Computed values

## a-C:H (36 at.% H, C96H54), reaction C-C + HBr → C-Br + H-C of one molecule with one C-C bond, at one 1.58 Å bond picked for a low transition state, with the attacked C bonded to 4 C, and the leaving C to 1 H and 2 C at angles of 110° and 125° to the bond, with the molecule beside it, before it reacts
r2SCAN+rVV10 results
remark: the glass is a bond-switching model; the molecule is no longer intact at the start
net charge on the attacked C by Bader partitioning: -0.01 e
atoms-in-molecules (AIM) net charge of the leaving carbon: -0.07 e
net atomic charge of the molecule's Br from Bader analysis: -0.75 e
Bader charge q(H) of the transferred atom: 0.14 e